Simulation summary

Task: estimate the r2SCAN result for Ta at the Hf position paired with N at the O position (Ta_Hf–N_O) in monoclinic HfO2.
Answer: metastable transition level above valence band (+4/+3) -0.06 eV, metastable transition level above valence band (+3/+2) 0.79 eV, metastable transition level above valence band (+2/+1) 0.54 eV and metastable transition level above valence band (+1/0) 0.56 eV